Calculated properties

Ta2TiSi2(100) in #127, 9.9 Å slab
functional: DFT-HSE06
computed VBM–CBM gap: 0.00 eV

PbGaIO6(11-20) in #149, 5.2 Å slab
functional: DFT-PBEsol
computed VBM–CBM gap: 1.82 eV

Sc3SeS2 in Immm, (001) surface, 11.1 Å film
functional: DFT (LDA)
computed VBM–CBM gap: 0.00 eV

Ge2Sb2Se5 in #164
functional: DFT (LDA)
remark: doubtful: the gap is so narrow that the bands may be crossed or inverted
computed VBM–CBM gap: 0.13 eV

PtAs(10-10) in #194, 10.1 Å slab
functional: HISS
computed VBM–CBM gap: 0.00 eV

InPd2Mn(110) in #225, 8.9 Å slab
functional: AM05
computed VBM–CBM gap: 0.00 eV

Ga5Co4Rh(110) in #123, 6.1 Å slab
functional: DFT (LDA)
computed VBM–CBM gap: 0.00 eV

CoI3 in #148, 2D sheet, 2-layer stack
functional: DFT-HSE06
computed VBM–CBM gap: 1.77 eV

Ge(101) in #136, hydrogen-terminated film, 9.7 Å thick
functional: DFT-HSE06
computed VBM–CBM gap: 2.13 eV

WV2Si2, (100)-oriented film, roughly 10 angstroms thick, using the ordered phase's crystallographic axes, outermost vanadium atoms replaced by niobium
functional: DFT-PBEsol
computed VBM–CBM gap: 0.00 eV

Bi2S2Se in Immm
functional: LAK
computed VBM–CBM gap: 1.26 eV

α-ReCsO4(001) in #141, 7.3 Å slab
functional: DFT-r2SCAN
computed VBM–CBM gap: 4.65 eV